Task: estimate the WC result for MgPd₂In₃ (P6/mmm) (remark: doubtful: it includes the strain energy of another functional's geometry).
Answer: enthalpy of formation -0.23 eV atom⁻¹

Task: estimate the DFT-HSE06 result for NiAg₃ (P4/mmm).
Answer: enthalpy of formation 0.20 eV atom⁻¹

Task: estimate the DFT-r2SCAN result for ordered Zr₀.₅Ti₀.₅Zn₂ (F-43m).
Answer: enthalpy of formation -0.34 eV atom⁻¹

Task: estimate the DFT-PBEsol result for CuIn₂ (R-3m).
Answer: enthalpy of formation 0.16 eV atom⁻¹

Task: estimate the DFT-HSE06 result for ZnTlAsSe (R3m).
Answer: enthalpy of formation -0.34 eV atom⁻¹

Q: What does RPA@PBEsol give for VPt₂Al (Fm-3m) (remark: doubtful: it includes the strain energy of another functional's geometry)?
A: The enthalpy of formation is -0.66 eV atom⁻¹.

Task: estimate the mBEEF result for Ra₂ZnF₆ (P-3m1).
Answer: enthalpy of formation -3.56 eV atom⁻¹

Task: estimate the PET-MAD-S 1.6 (machine-learned potential) result for Ti2CAs (R3m).
Answer: enthalpy of formation -1.03 eV atom⁻¹

Q: What does DFT-HSE06 give for Zn6In2N (Fm-3m)?
A: The enthalpy of formation is 0.21 eV atom⁻¹.

Task: estimate the DFT-PBEsol result for calcium selenogallate (P-42m).
Answer: enthalpy of formation -0.87 eV atom⁻¹

Task: estimate the DFT-HSE06 result for Au₂Al (P2₁/m).
Answer: enthalpy of formation -0.31 eV atom⁻¹
In experiments on Au2Al (phase not stated), the formation enthalpy is -25 kcal/mol, or -0.361 eV/atom (298 K).

Q: What does SevenNet-l3i5 (machine-learned potential) give for KNdTe₂ (R-3m)?
A: The enthalpy of formation is -1.44 eV atom⁻¹.

Q: What does SevenNet-l3i5 (machine-learned potential) give for ordered Ba₀.₅Sr₀.₅CuSb (Imm2)?
A: The enthalpy of formation is -0.71 eV atom⁻¹.

Task: estimate the PET-OMAD-S (machine-learned potential) result for RuCuAl6 (Fm-3m).
Answer: enthalpy of formation -0.21 eV atom⁻¹

Task: estimate the DFT-r2SCAN result for VRuIrGa (F-43m).
Answer: enthalpy of formation -0.52 eV atom⁻¹

Task: estimate the SCAN result for Rb2TaMnF6 (Fm-3m).
Answer: enthalpy of formation -2.60 eV atom⁻¹